A Ge atom (in GeH; bonded to H, and to 3 Pd of the surface) of reacted GeH4 (split into GeH (on Pd) and 3 × H (on Pd)) on adsorbate-free Pd (111) facet (areal coverage of 0.95 per square nanometer) was studied in RPBE ΔSCF on r2SCAN+rVV10 geometries (remark: not checked against measurements; a 3p hole stands in for the 3d one; other products may be lower), where its core-level Ge 3d5/2 binding-energy shift (relative to Ge bonded to 4 H in gaseous GeH4, after adding the adsorbate-free surface's work function) equals -2.48 eV. A Ge atom (bonded to 4 Cl, and to 2 O of the surface) of intact adsorbed GeCl4 on a-HfO2 with OH coverage of 6.7 nm⁻² (areal coverage of 0.84 per square nanometer) was studied in r2SCAN ΔSCF on r2SCAN+rVV10 geometries (remark: not checked against measurements; one small patch, and a learned potential made the glass; a 3p hole stands in for the 3d one; at best metastable, as a reacted form is lower), where its core-level Ge 3d5/2 binding-energy shift (relative to Ge bonded to 4 Cl in gaseous GeCl4) equals -2.92 eV, its initial-state part of the Ge 3d5/2 shift (relative to Ge bonded to 4 Cl in gaseous GeCl4) equals -1.69 eV and its final-state (screening) part of the Ge 3d5/2 shift (relative to Ge bonded to 4 Cl in gaseous GeCl4) equals -1.23 eV.